Computed values

1. tetragonal WSi2 (space group I4/mmm, tetragonal), V_W–P complex, P coordination: 7 Si + 1 W, vacancy E_f included, P ref.: PH3 with H2 evolved, W ref.: pure element: PBEsol on rescaled r2SCAN geometries (remark: not checked against measurements; vacancy energies converge slowly with the cell's size in this crystal) solution energy without ZPE correction 4.74 eV, energy of dissolution (r2SCAN ZPVE included) 4.56 eV
2. ZrC (space group Fm-3m), interstitial F, most stable site, F takes a site of C and pushes that atom out, F next to 6 Zr and 1 C, host C displaced off the lattice sites, F taken from HF with release of H2: DFT (r2SCAN) (remark: not checked against measurements) solution energy without ZPE correction 1.91 eV, ZPE-corrected solution energy 1.85 eV